First-principles data

Within ωB97X-D3(BJ), gaseous W(CO)4(PMe3) (name: tetracarbonyl(trimethylphosphine)tungsten) is found to have a Hirshfeld charge of the tungsten atom of 0.07 e, a least positive Hirshfeld partial charge among the CO ligands of -0.16 e, a Hirshfeld charge of the most positive CO ligand of -0.05 e and a sum of Hirshfeld atomic charges over the trimethylphosphine ligand of 0.28 e.